First-principles data

HISS gives an O vacancy near the interface of amorphous Al2O3 on amorphous SiO2 (4.4 Å into the amorphous Al2O3 from interface 1, at a site bonded to 3 Al) (remark: one site in one model; a metastable level in HSE06; the glass itself may hold the carrier; the same calculation in HSE06 missed its lab check) a transition level above valence band of amorphous Al2O3 (0/-1) of 6.24 eV and a transition level above valence band of amorphous Al2O3 (-1/-2) of 6.03 eV.